Simulation summary

When Pd3Cu (space group Pm-3m) is calculated with PET-OMAD-S (machine-learned potential) (remark: without LO-TO splitting), the highest-frequency Γ mode without LO–TO splitting is 238 1/cm. We ran DFT-r2SCAN on Co5Ga4Ge (space group P4/mmm) (remark: doubtful; without LO-TO splitting) and found that its highest-frequency Γ mode without LO–TO splitting is 257 1/cm.